Calculated properties

We ran r2SCAN on GdSO4Cl (P2_1/c) and found that its first-neighbor distance r(S–O) is 1.46 Å, its first-neighbor distance r(Gd–O) is 2.29 Å and its first-neighbor distance r(Gd–Cl) is 2.76 Å.

When Rb2MoO3(SeO3) (Pnma) is calculated with r2SCAN, the ratio of bulk modulus to shear modulus is 1.61, the longitudinal speed of sound is 3.40 km/s, the transverse wave speed c_T is 1.98 km/s, the mean sound speed is 2.20 km/s, the θ_D is 252 K and the κ_ph,min is 0.61 W/(m K).

When Rb4IrO4 (C2/m) is calculated with r2SCAN, the per-atom electron population of the occupied Rb(4p) states is 5.9, the mean energy of the filled rubidium 4p states measured from the valence band edge is -11.47 eV, the per-atom electron population of the occupied Ir(5d) states is 6.7, the mean energy of the filled iridium 5d states measured from the valence band edge is -3.82 eV, the per-atom electron population of the occupied O(2p) states is 5.1 and the mean energy of the filled oxygen 2p states measured from the valence band edge is -2.91 eV.

When C7NBrF4 (Pna2_1) is calculated with r2SCAN+rVV10 shifted to the HSE06 gap, the refractive index in the long-wavelength limit is 1.80, the high-frequency dielectric constant is 3.24, the real refractive index (589 nm) is 1.86, the optical anisotropy Δn in the long-wavelength limit is 0.435, the optical birefringence at 589 nm is 0.500 and the Abbe number is 16.

When ZnK3RbSb2 (P6_3/mmc) is calculated with r2SCAN+rVV10 shifted to the HSE06 gap, the theoretical absorption onset relative to the band gap is 0.32 eV, the E_onset (direct absorption, α = 10/μm) is 2.21 eV and the photovoltaic efficiency limit of a 0.5 μm film from direct optical transitions is 20.4 %.

We ran r2SCAN+rVV10 on UOI3 (C2/m) and found that its spacing between the uppermost valence band and the next one of like spin is 0.01 eV.

We ran r2SCAN+rVV10 shifted to the HSE06 gap on Ga2MgTe4 (I422) and found that its theoretical absorption onset relative to the band gap is 0.43 eV, its E_onset (direct absorption, α = 10/μm) is 1.78 eV, its absorption coefficient at 589 nm from direct transitions is 22 per μm and its photovoltaic efficiency limit of a 0.5 μm film from direct optical transitions is 1.2 %.

When NiLi2Br4 (Cmmm) is calculated with HSE06, the theoretical electronic band gap is 3.60 eV.

We ran r2SCAN on AgCo4Hf (F-43m) and found that its first-neighbor distance r(Co–Co) is 2.40 Å, its first-neighbor distance r(Co–Ag) is 2.83 Å and its first-neighbor distance r(Hf–Co) is 2.83 Å.

We ran r2SCAN+U on NiAlCrO4 (P41) and found that its valence-band effective DOS at room temperature is 1.2e+21 cm⁻³, its spacing between the uppermost valence band and the next one of like spin is 0.00 eV and its absolute energy difference between the majority- and minority-spin VBMs is 0.71 eV.

We ran HSE06 on Ca2VO3 (Immm) and found that its max abs(m) in V atomic spheres is 2.26 μB.

When AuLaS2 (Pbcm) is calculated with r2SCAN, the electron band mass is 0.52 m_e.

When In2Mg2CsCl7 (R32) is calculated with HSE06, the theoretical electronic band gap is 4.00 eV.

When Y4AlSeS2 (P2/m) is calculated with r2SCAN (remark: metallic, and in good metals electrons carry most of the heat), the ratio of bulk modulus to shear modulus is 1.64, the longitudinal speed of sound is 5.44 km/s, the transverse wave speed c_T is 3.16 km/s, the mean sound speed is 3.50 km/s, the θ_D is 365 K and the κ_ph,min is 0.80 W/(m K).

We ran r2SCAN shifted to the HSE06 gap on Mo2AlNaO8 (P-3m1) and found that its E_onset (direct absorption, α = 1/μm) is 5.51 eV, its theoretical absorption onset relative to the band gap is 0.17 eV, its E_onset (direct absorption, α = 10/μm) is 5.65 eV, its absorption coefficient at 589 nm from direct transitions is 0.00 per μm and its photovoltaic efficiency limit of a 0.5 μm film from direct optical transitions is 0.0 %.

We ran r2SCAN+rVV10 on TaYBa2S6 (R-3m) and found that its per-atom electron population of the occupied Ba(5p) states is 6.0, its mean energy of the filled barium 5p states measured from the valence band edge is -12.94 eV, its per-atom electron population of the occupied Y(4d) states is 2.0, its per-atom electron population of the occupied Ta(5d) states is 3.5, its per-atom electron population of the occupied S(3p) states is 4.9 and its mean energy of the filled sulfur 3p states measured from the valence band edge is -2.29 eV.

When Ga2CuPt4Fe (P4/mmm) is calculated with r2SCAN (remark: elastically unstable), the calculated density is 15.2 g/cm3.

When AlAgZr (Cmcm) is calculated with r2SCAN, the free-carrier plasma frequency is 2.75 eV, the root mean square (RMS) electron velocity on the Fermi surface is 3.46 ×10⁵ m/s, the ρ_0λ product is 24.3 ×10⁻¹⁶ Ω m², the smallest principal plasma frequency is 1.92 eV, the maximum plasma frequency is 3.15 eV and the ρλ along the most favorable axis is 17.9 ×10⁻¹⁶ Ω m².

We ran r2SCAN on Y2Ag3SbSe6 (C2/m) and found that its EFG tensor eigenvalue V_zz for Y is 1.75 ×10²¹ V/m², its Y quadrupolar asymmetry parameter η_Q is 0.05, its EFG tensor eigenvalue V_zz for Sb is 2.47 ×10²¹ V/m², its Sb quadrupolar asymmetry parameter η_Q is 0.77, its magnitude of the Sb quadrupole coupling constant is 32.4 MHz and its highest Sb NQR frequency is 8.91 MHz.

When RbBrO3 (R3m) is calculated with r2SCAN, the m_h* (ab plane) is 4.6 m_e and the hole eff. mass (c direction) is 1.4 m_e.

We ran r2SCAN on Ga2Mn21C6 (C2) and found that its per-atom electron population of the occupied Mn(3d) states is 5.7, its barycentre of the filled part of the Mn 3d band referenced to the Fermi energy is -2.83 eV, its per-atom electron population of the occupied Ga(4s) states is 1.3, its barycentre of the filled part of the Ga 4s band referenced to the Fermi energy is -7.61 eV, its per-atom electron population of the occupied Ga(4p) states is 2.9 and its barycentre of the filled part of the Ga 4p band referenced to the Fermi energy is -3.60 eV.

We ran r2SCAN on YMgNi (P-62m) and found that its ρλ along the worst axis is 23.7 ×10⁻¹⁶ Ω m².

We ran r2SCAN+U on VTiO4 (Pm) and found that its ratio of bulk modulus to shear modulus is 2.80, its longitudinal speed of sound is 8.03 km/s, its transverse wave speed c_T is 3.95 km/s, its mean sound speed is 4.44 km/s, its θ_D is 589 K and its κ_ph,min is 1.8 W/(m K).

We ran r2SCAN on Hf2Mn4Ga3C3 (C2/c) and found that its barycentre of the filled part of the Ga 4p band referenced to the Fermi energy is -3.97 eV, its per-atom electron population of the occupied C(2p) states is 3.4 and its barycentre of the filled part of the C 2p band referenced to the Fermi energy is -4.34 eV.

When C13H9NO4 (P-1) is calculated with r2SCAN+rVV10, the per-atom electron population of the occupied N(2p) states is 1.9 and the mean energy of the filled nitrogen 2p states measured from the valence band edge is -8.88 eV.

We ran r2SCAN on PdF2 (P3_121) and found that its magnetic moment per atom is 0.00 μ_B/atom.

When Pd8YBaB2 (P6/mmm) is calculated with r2SCAN, the optical absorption per unit volume of a small spherical particle in water between 400 and 700 nm is 18 μm²/μm³ and the optical absorption per unit volume of a small spherical particle in water between 700 and 1350 nm is 5.7 μm²/μm³.

We ran r2SCAN on AgMgBaGe2 (I-4m2) and found that its color coordinate L* is 72, its a* is 0.00, its b* value is 3 and its CIELAB chroma C* is 3.

When CuAg3F6 (P2_1/c) is calculated with r2SCAN, the first-neighbor distance r(Cu–F) is 1.92 Å and the first-neighbor distance r(Ag–F) is 2.32 Å.

When Sn2AuAgLa2 (P3m1) is calculated with r2SCAN, the ε_1 at 633 nm is -4.4 and the imaginary dielectric function ε_2(633 nm) is 24.

We ran r2SCAN on Ga3Pd2RuMg3 (P-62m) and found that its EFG tensor eigenvalue V_zz for Ga is -7.47 ×10²¹ V/m², its Ga quadrupolar asymmetry parameter η_Q is 0.12, its magnitude of the Ga quadrupole coupling constant is 30.9 MHz and its highest Ga NQR frequency is 15.5 MHz.

When LiBiMgF6 (P-31c) is calculated with r2SCAN, the first-neighbor distance r(Mg–F) is 1.98 Å, the first-neighbor distance r(Li–F) is 2.01 Å and the first-neighbor distance r(Bi–F) is 2.29 Å.